## Sr2Nb2Se7 (space group Cmc21)
PBEsol results
density: 5.382 g/cc
average nearest-neighbor distance ⟨dNN⟩: 2.597 Å
length of lattice vector a: 5.028 Å
cell parameter along the b axis: 32.07 Å
unit-cell parameter c: 6.993 Å
average distance from the Se site to the atoms in its nearest-neighbour shell: 2.557 Å

## monoclinic PdSe5 (space group P2/m)
r2SCAN results
density: 6.176 g/cc
average nearest-neighbor distance ⟨dNN⟩: 2.508 Å
length of lattice vector a: 4.789 Å
cell parameter along the b axis: 3.761 Å
unit-cell parameter c: 7.483 Å
conventional-cell β: 90.88 degrees

## orthorhombic ZnPdMg (space group Amm2)
r2SCAN results
density: 7.090 g/cc
average nearest-neighbor distance ⟨dNN⟩: 2.681 Å
length of lattice vector a: 4.154 Å
cell parameter along the b axis: 3.504 Å
unit-cell parameter c: 12.62 Å
average Pd-site bond length (12 nearest neighbors): 2.803 Å

## Bi4SSe3Te2 (space group R3m)
r2SCAN+D3(BJ) results
density: 7.452 g/cc
average nearest-neighbor distance ⟨dNN⟩: 2.931 Å
length of lattice vector a: 4.207 Å
unit-cell parameter c: 59.31 Å
average distance from the Bi site to the atoms in its nearest-neighbour shell: 2.989 Å

## Zr6RuIn2 (space group P-62m)
r2SCAN results
density: 7.383 g/cc
average nearest-neighbor distance ⟨dNN⟩: 2.877 Å
length of lattice vector a: 8.182 Å
unit-cell parameter c: 3.406 Å
average Ru-site bond length (6 nearest neighbors): 2.666 Å

## tetragonal HfSi5Mo2Ru4 (space group I4/mmm)
r2SCAN results
density: 9.338 g/cc
average nearest-neighbor distance ⟨dNN⟩: 2.562 Å
length of lattice vector a: 4.213 Å
unit-cell parameter c: 18.33 Å
average Hf-site bond length (8 nearest neighbors): 2.661 Å

## hexagonal MnSe2 (space group P63/mmc)
r2SCAN+rVV10 results
remark: not the ground state
density: 5.566 g/cc
average nearest-neighbor distance ⟨dNN⟩: 2.514 Å
length of lattice vector a: 3.486 Å
unit-cell parameter c: 12.07 Å
average Mn-site bond length (6 nearest neighbors): 2.514 Å

## monoclinic Zr3C2 (space group C2/m)
r2SCAN results
density: 6.279 g/cc
average nearest-neighbor distance ⟨dNN⟩: 2.288 Å
length of lattice vector a: 5.785 Å
cell parameter along the b axis: 9.999 Å
unit-cell parameter c: 5.785 Å
conventional-cell β: 109.8 degrees